Simulation summary

When a C atom (bonded to 3 H and C) of intact adsorbed butanal on clean TiN(100) slab (surface concentration Γ = 0.86 nm⁻²) is calculated with r²SCAN ΔSCF on r²SCAN+rVV10 geometries (remark: its lab check passed, but had no case like this; the hole is probably overscreened in this small cell; a charge-transfer final state, so the main line may lie higher), the binding energy Eb of the carbon 1s level with respect to the Fermi energy after calibration to one experimental line is 286.09 eV.